Computed values

Y3InS6 (R3) was studied in DFT-HSE06, where its volume equals 24 Å³ per atom.
Ta3Nb2Au (P4/mmm) was studied in r2SCAN+SOC, where its volume equals 18 Å³ per atom.
Pb3Zn3Te5Se (Cm) was studied in optB88-vdW, where its volume equals 34 Å³ per atom.
Ti6CN5 (R32) was studied in DFT-r2SCAN, where its volume equals 10 Å³ per atom.
Within AM05, TaAs (I41md) (+0.5% strain applied along the [001] axis) is found to have a volume of 17 Å³ per atom.
Within DFT-PBEsol, Mg2ZnCdS4 (I-4) is found to have a volume of 22 Å³ per atom.
Hf5Ag (P4/mmm) was studied in DFT-PBEsol, where its volume equals 21 Å³ per atom.
ZrW3B4 (Pmm2) was studied in DFT-r2SCAN, where its volume equals 11 Å³ per atom.
Within MS0, WMoPtAl9 (P312) is found to have a volume of 15 Å³ per atom.
Cd2Hg2SeS2Te (Pm) was studied in DFT-r2SCAN, where its volume equals 29 Å³ per atom.
Ga2AlN3 (Cmc21) was studied in PET-OMat-S (machine-learned potential), where its volume equals 11 Å³ per atom.
MgYFe4 (F-43m) was studied in DFT-HSE06, where its volume equals 17 Å³ per atom.
YNiB2 (Amm2) (at 6 GPa) was studied in DFT-PBEsol, where its volume equals 13 Å³ per atom.
Within PET-OMat-S (machine-learned potential), infinite-layer LaNiO2 is found to have a volume of 13 Å³ per atom.
Within DFT (LDA), TaAl (P-6m2) is found to have a volume of 17 Å³ per atom.
InGa2Al3Sb6 (Pmm2) was studied in DFT-r2SCAN, where its volume equals 30 Å³ per atom.